First-principles data

compound  symmetry  case  method  remark  formation energy [eV per atom]  measured
Sr2Zr2P3Cl3  Amm2  -  PET-OMat-S (machine-learned potential)  -  -1.4  -
O1 Pb2 S1  R-3m  -  WC  -  -0.9  -
Ba1 Ca2 Sb2  Cmc21  -  PBEsol  -  -1.0  -
O4 Ti1 V1  Pmn21  -  revTPSS  doubtful: it includes the strain energy of another functional's geometry  -2.6  -
C1 Co6 Mo6  Fd-3m  -  PBE  -  -0.1  -
Ag3 Co2 Cu1 Sn2  P-4m2  -  vdW-DF-cx  doubtful: it includes the strain energy of another functional's geometry  0.2  -
Pt2SSe3  Pm  Pm order with 33% unlike pairs  rev-vdW-DF2  -  -0.4  -
Mo1 S4 Sn1  Imma  -  PBE  -  -0.4  -
rock-salt HgTe  Fm-3m  -  r²SCAN  -  0.0  HgTe (F-43m): formation enthalpy = -7.6 kcal/mol, or -0.165 eV/atom (298 K)
Ge2 Mn3 Pr2  Pmma  -  PBE  -  -0.3  -
Al1 Cu2 Ga1 O4  Imm2  -  SevenNet-0 (machine-learned potential)  -  -1.7  -
CuHg3  Fm-3m  -  LAK  -  0.5  -